## dissociation of adsorbed AlBrI2 into adsorbed AlI2 and an adsorbed Br atom on Al-terminated γ-TiAl(110)
rev-vdW-DF2 results
remark: this method puts whole depositions too far uphill
reaction energy for separately adsorbed reactants and products: 0.02 eV

## Pt2Al3 in P-3m1, interstitial Pt
RPBE results
remark: the same calculation in r2SCAN missed its lab check on diffusion in compounds; a lower path may exist
Em along c: 2.87 eV
Q∥c (formation plus migration), stoichiometric crystal at 300 °C: 4.24 eV

## the aqueous cleavage of the Si-N bond of SiF3-N(SiH3)2 (a cluster model of silicon nitride) by HF, 3 further explicit waters, etchant at 1 mol/L, associative path
ωB97M-V/SMD//B3LYP-D4 results
remark: this method missed its lab check
Gibbs energy change ΔG for forming the prereaction complex from the separated reactants at 25 °C: 31.2 kJ mol⁻¹
ΔG_TS1 vs. isolated reactants (Si–F bond making plus 2 H transfers, T = 25 °C): 34.0 kJ mol⁻¹
ΔG for forming the first intermediate, an adduct, from the separate reactants at 25 °C: -0.1 kJ mol⁻¹
Gibbs free energy of the second transition state (H transfer) relative to the separated reactants at 25 °C: 22.7 kJ mol⁻¹
ΔG(separated reactants → adduct Int2) at 25 °C: 0.1 kJ mol⁻¹
Gibbs energy of the third activated complex (Si-O bond forming) minus the summed Gibbs energies of the individual reactants at 25 °C: 14.1 kJ mol⁻¹

## CuCl2(001) facet, reaction Cu* + 2 Cl* + 2 CH3CN(g) → Cu vacancy + CuCl2(CH3CN)2(g) at a top Cu atom (originally bonded to 4 Cl), 1.67 nm² cell
RPBE//r2SCAN+rVV10 results
remark: not checked against measurements; a lower magnetic state may exist; its electronic state is in doubt
overall ΔE per removed atom: 0.66 eV